Formula	Space group	System	Theory	Remark	Result
amorphous Ga-Zn oxide (Ga:Zn = 2:1)	-	Zn atom (bonded to 4 O at 1.94 to 2.01 Å), defect-free, quenched sample 2	LAK on r2SCAN geometries	such values missed their lab check; a learned potential made the glass	⁶⁷Zn NMR quadrupolar coupling parameter C_Q 18.6 MHz
electron-induced dipolar dissociation of gaseous Nb(SH)4 into Nb(SH)3⁺ and SH⁻	-	-	PBE0-D3(BJ)//ωB97X-D3(BJ)	not checked against measurements	0 K thermochemical limit for the reaction 8.66 eV
amorphous 4:1:1 indium-gallium-zinc oxide	-	In atom (bonded to 5 O; 3.87 Å from the defect) at interstitial H (charge -1; as H on metal; nearest metals Zn at 1.6 Å, In at 1.8 Å, In at 3.0 Å, Ga at 3.2 Å and In at 3.2 Å)	r2SCAN	not checked against measurements; a learned potential made the glass; usually not the lowest form at this charge; without the cell's charged background, about 0.2 eV higher per unit of positive charge; with the core hole its sign may differ	In 1s BE shift (initial state only) vs. mean In BE of the defect-free film -0.12 eV; In 1s BE shift (initial state only, same atom, defective minus pristine) -0.10 eV
gas-phase dissociation 4-MeOC6H4NH2⁻ (in loosely held pieces) → C7H7O⁻ (SMILES COc1cc[c]cc1) + NH2	-	parent molecule: 4-methoxyaniline	ωB97M-V//ωB97X-D3(BJ)	not checked against measurements; the ion is at best metastable	energy change on dissociation at 0 K 2.76 eV
the gas-phase protolysis TiBr4 + CH3CH(CH3)OH → Ti(CH3CH(CH3)O)Br3 + HBr	-	-	transition-state theory with Eckart tunneling on ωB97M-V//ωB97X-D3(BJ)	this method missed its lab check on rates	log₁₀ reaction probability per collision (100 °C, high-pressure limit) -7.0; log₁₀ reaction probability per collision (200 °C, high-pressure limit) -6.7; log₁₀ reaction probability per collision (300 °C, high-pressure limit) -6.5; log₁₀ reaction probability per collision (400 °C, high-pressure limit) -6.3
HCN(ads) on CoAl(110) with Al/Co termination	-	-	r2SCAN+rVV10//rev-vdW-DF2	the same calculation in rev-vdW-DF2 missed its lab check on binding energies; the slab's lower magnetic state isn't used	harmonic Gibbs free energy of adsorption at 10 Pa and 200 °C -1.41 eV; harmonic Gibbs free energy of adsorption at 10 Pa and 300 °C -1.15 eV; harmonic Gibbs free energy of adsorption at 10 Pa and 400 °C -0.89 eV
Si-on-Ga substitutional defect near the amorphous Al2O3/amorphous InGa3Zn2O8 heterointerface	-	z = 2.0 Å into amorphous InGa3Zn2O8, with z = 0 at interface 1	r2SCAN	one site in one model; shallow levels aren't counted	most stable charge state over the full EF range of the a-InGa3Zn2O8 bandgap 1 e
reaction Ti(cyclo[CCHCHCHCH])(CH3)2(Cp)* → Ti(CH3)2(Cp)* + cyclo[CCHCHCHCH]* on Al-terminated Al3Ti(110)	-	-	harmonic transition-state theory on RPBE//rev-vdW-DF2	the barrier may be too low, as DFT didn't follow the whole path	log₁₀ of the forward rate constant kf (s⁻¹) at 200 °C 2.8; log₁₀ of the forward rate constant kf (s⁻¹) at 300 °C 4.7; log₁₀ of the forward rate constant kf (s⁻¹) at 400 °C 6.0; log10 kb (s⁻¹ per site, unit coverages) at 300 °C 5.8
indium phosphide (InP)	-	Pb atom occupying an In lattice site, dopant-favourable growth limit, (Δμ_Pb, Δμ_In) = (-0.02, -0.66) eV with respect to the elements	r2SCAN+rVV10 with HSE06 band edges	not checked against measurements	defect formation energy at the valence band maximum (q = +1) -0.05 eV; defect formation energy at the valence band maximum (q = -1) 2.85 eV; defect formation energy E^f for a mid-gap Fermi level 0.66 eV
amorphous 1:3:6 indium-gallium-zinc oxide	-	O atom (bonded to 4 Zn; 3.03 Å from the defect) at an O vacancy holding two H (charge +2; as one H on metal and a hydroxyl; the missing O was bonded to 1 Ga and 3 Zn; nearest metals Ga at 1.7 Å, Zn at 2.0 Å, Zn at 2.1 Å, Zn at 2.4 Å and Ga at 3.3 Å)	r2SCAN	not checked against measurements; a learned potential made the glass; includes a lasting rearrangement of the glass; without the cell's charged background, about 0.2 eV higher per unit of positive charge; with the core hole its sign may differ	O 1s BE shift (initial state only) vs. mean O BE of the defect-free film 0.05 eV; O 1s BE shift (initial state only, same atom, defective minus pristine) 0.26 eV
Mo	Im-3m	1/2⟨111⟩ edge dislocation with an C interstitial, b = 1/2⟨111⟩, ξ ∥ ⟨112⟩, (110) glide plane, defect repeated periodically every 7.7 Å along the line	PBEsol	-	shortest interatomic distance to C at the core 2.05 angstrom; Löwdin atomic charge of C at the dislocation core -0.72 e; distance from the dislocation core center to the most stable site 1.5 angstrom; excess Voronoi volume of its most stable site in the clean dislocation core 5.1 %
gas-phase reaction Si(nBu)(OMe)3 → SiH(OMe)3 + C4H8	-	C4H8: 1-butene	ωB97M(2)//PBE0-D3(BJ)	not checked against measurements	molar enthalpy of reaction, Δ_rH_m, at 298 K 128.7 kJ/mol